First-principles data

When PrNdO<sub>2</sub>S (No. 156) is calculated with r²SCAN shifted to the HSE06 gap, the n(0) is 2.18, the high-frequency dielectric constant is 4.76, the RI at 589 nm is 2.24, the Δn (long-wavelength limit) is 0.002, the 589 nm birefringence is 0.001 and the reciprocal dispersive power is 27.